Computed values

At the r2SCAN+rVV10 level, F-43m InSb(110) on I-42d CuInTe2(110) shows a work of separation of 0.992 J/m², a shortest distance across of 2.52 Å and an interface dipole of -0.186 eV.

According to r2SCAN+rVV10 with HSE06 band edges, rhombohedral InF$_3$(01-12) with a rhombohedral RbDyO$_2$(0001) overlayer (remark: 4f levels left out) has a valence offset (film less substrate) of 5.80 eV and a conduction offset (film less substrate) of 4.40 eV.